DFT results

[SCAN] orthorhombic ordered WS1.5Se0.5 (Imm2): mean density of states in a window of roughly ±0.4 eV centred on E_F = 0.393 states/eV per atom
[r²SCAN+D3(BJ)-ATM] WTiSn2S8 (C2/m): mean density of states in a window of roughly ±0.4 eV centred on E_F = 0.393 states/eV per atom
[HSE06 hybrid DFT] MgAl2B6 (R-3m): mean density of states in a window of roughly ±0.4 eV centred on E_F = 0.080 states/eV per atom
[HSE06 hybrid DFT] trigonal Y3PS2 (P-3m1): mean density of states in a window of roughly ±0.4 eV centred on E_F = 0.322 states/eV per atom
[optB86b-vdW] tetragonal CaY2Ag2Au intermetallic (I4mm): mean density of states in a window of roughly ±0.4 eV centred on E_F = 0.698 states/eV per atom
[DFT (PBEsol)] ZrMo4VN6 (R3), on the lattice of ZrNb4VN6: mean density of states in a window of roughly ±0.4 eV centred on E_F = 0.588 states/eV per atom
[r²SCAN+D3(BJ)-ATM] AuCaSb (F-43m): mean density of states in a window of roughly ±0.4 eV centred on E_F = 0.071 states/eV per atom
[r2SCAN meta-GGA] monoclinic Sc3RuPt2 intermetallic (C2/m) (remark: doubtful: the cells may differ in a second way, such as a distortion that only some of them made, so their differences needn't come from the stated change): mean density of states in a window of roughly ±0.4 eV centred on E_F = 0.484 states/eV per atom
[DFT (PBEsol)] Ag3SbO4 (P-43n), -2% uniaxial strain along [110]: mean density of states in a window of roughly ±0.4 eV centred on E_F = 0.397 states/eV per atom, elastic strain energy = 0.445 meV per atom, stress along the uniaxial loading direction (positive for tension) = -0.529 GPa
[HSE06 hybrid DFT] MnFeAuAl3 (I4/mmm) (remark: doubtful: it relaxed to a cell whose proportions differ from the given one's by over 8%): mean density of states in a window of roughly ±0.4 eV centred on E_F = 0.211 states/eV per atom, spin polarization near the Fermi level = -23.93 %, largest single-site spin moment (m_max) = 3.790 μ_B
[mBEEF] monoclinic HfMoSn2S8 (hafnium molybdenum tin sulfide) (C2/m): mean density of states in a window of roughly ±0.4 eV centred on E_F = 0.432 states/eV per atom
[HSE06 hybrid DFT] tetragonal In2Ni2BiSb (indium nickel bismuth antimonide) (P-4m2): mean density of states in a window of roughly ±0.4 eV centred on E_F = 0.349 states/eV per atom, Γ-point frequency of the computational cell's topmost phonon branch = 176.4 cm⁻¹, ΔE_mix vs. F-43m InNiSb and F-43m InNiBi = 3.310 meV per atom
[rev-vdW-DF2] tetragonal LaCr2SiGeC (P4mm): mean density of states in a window of roughly ±0.4 eV centred on E_F = 0.738 states/eV per atom, spin polarization near the Fermi level = 4.97 %, largest single-site spin moment (m_max) = 1.127 μ_B
[r²SCAN+rVV10] trigonal Fe2PdAl3 intermetallic (P-3m1): mean density of states in a window of roughly ±0.4 eV centred on E_F = 0.483 states/eV per atom, ΔE_mix vs. Pm-3m FeAl and Pm-3m PdAl = -8.079 meV per atom
[PBEsol+U] monoclinic CuNiO2 (copper nickel oxide) (C2/m): mean density of states in a window of roughly ±0.4 eV centred on E_F = 0.392 states/eV per atom, spin polarization near the Fermi level = 96.76 %, largest single-site spin moment (m_max) = 1.451 μ_B
[HISS] hexagonal InAs (indium arsenide) (P63/mmc): mean density of states in a window of roughly ±0.4 eV centred on E_F = 0.302 states/eV per atom, Γ-point frequency of the computational cell's topmost phonon branch = 171.0 cm⁻¹
[HSEsol] perovskite Ti3AlC: mean density of states in a window of roughly ±0.4 eV centred on E_F = 0.450 states/eV per atom
[rVV10] TiMo3S4Te4 (P3m1): mean density of states in a window of roughly ±0.4 eV centred on E_F = 0.400 states/eV per atom, VRH shear modulus G = 21.11 GPa, isotropic Young's modulus in the Voigt–Reuss–Hill (VRH) scheme = 54.70 GPa, C11 = 117.3 GPa, C12 = 46.20 GPa, C13 = 17.10 GPa
[DFT-LDA] HfZrV10 (C2/m), +1.6% biaxial strain in the (001) plane: mean density of states in a window of roughly ±0.4 eV centred on E_F = 1.642 states/eV per atom
[r2SCAN meta-GGA] RuSn2 (I4/mcm): mean density of states in a window of roughly ±0.4 eV centred on E_F = 0.623 states/eV per atom, intraband plasma frequency ω_p (isotropic average) = 5.525 eV, ab-plane unscreened plasma frequency = 5.900 eV, bare c-axis plasma frequency ω_p,c = 4.686 eV, directionally averaged resistivity–mean free path product = 10.98 10⁻¹⁶ Ω m², ab-plane ρ × λ = 10.01 10⁻¹⁶ Ω m²
[PBEsol+SOC] trigonal SnGeSi4 (P3m1), [0001] axis strained uniaxially by -1.6%: mean density of states in a window of roughly ±0.4 eV centred on E_F = 0.089 states/eV per atom
[SCAN] orthorhombic ordered TiGe0.5Si0.5 (Amm2): mean density of states in a window of roughly ±0.4 eV centred on E_F = 0.490 states/eV per atom
[r²SCAN+SOC] triclinic Pd2AgZn intermetallic (P-1): mean density of states in a window of roughly ±0.4 eV centred on E_F = 0.406 states/eV per atom
[DFT (PBEsol)] orthorhombic Pb5Hg2S6Se (Imm2), constrained to the Cd5Hg2S6Se lattice: mean density of states in a window of roughly ±0.4 eV centred on E_F = 0.186 states/eV per atom
[AM05] orthorhombic Fe6Sn3SiGe2 (Immm): mean density of states in a window of roughly ±0.4 eV centred on E_F = 0.777 states/eV per atom, ΔE_mix vs. Fm-3m Fe2SnGe and Fm-3m Fe2SnSi = 4.406 meV per atom
[r²SCAN+SOC] cubic Nb4Rh4Sn3Sb (niobium rhodium tin antimonide) (P-43m), biaxial ε_∥ = -0.5%, (111) plane: mean density of states in a window of roughly ±0.4 eV centred on E_F = 0.854 states/eV per atom, elastic strain energy = 0.787 meV per atom, average in-plane stress (tensile positive) = -1.322 GPa
[DFT (PBEsol)] monoclinic LuScIn4S8 (lutetium scandium indium sulfide) (C2/m): mean density of states in a window of roughly ±0.4 eV centred on E_F = 0.379 states/eV per atom, VRH shear modulus G = 14.35 GPa, isotropic Young's modulus in the Voigt–Reuss–Hill (VRH) scheme = 39.94 GPa, Γ-point frequency of the computational cell's topmost phonon branch = 294.6 cm⁻¹, ΔE_mix vs. Imma ScIn2S4 and Imma LuIn2S4 = 1.335 meV per atom, Poisson's ratio from the Hill-averaged bulk and shear moduli = 0.391
[PBEsol+SOC] orthorhombic TiAlAg2 intermetallic (Cmcm): mean density of states in a window of roughly ±0.4 eV centred on E_F = 0.756 states/eV per atom
[r²SCAN+SOC] hexagonal Ta3GaC2 (tantalum gallium carbide) (P63/mmc): mean density of states in a window of roughly ±0.4 eV centred on E_F = 0.202 states/eV per atom
[HSE06+D3(BJ)] trigonal V3MoS5Se3 (P3m1): mean density of states in a window of roughly ±0.4 eV centred on E_F = 0.076 states/eV per atom, spin polarization near the Fermi level = -46.83 %, largest single-site spin moment (m_max) = 1.048 μ_B
[r2SCAN meta-GGA] Pd9InSb2 (P-3m1), on the lattice of Ni9InSb2: mean density of states in a window of roughly ±0.4 eV centred on E_F = 0.221 states/eV per atom
[rVV10] monoclinic Sn2PbGeSe8 (P2/m), under +4.5% shear between [100] and [010]: mean density of states in a window of roughly ±0.4 eV centred on E_F = 0.556 states/eV per atom, elastic strain energy = 3.389 meV per atom, τ_shear = 0.890 GPa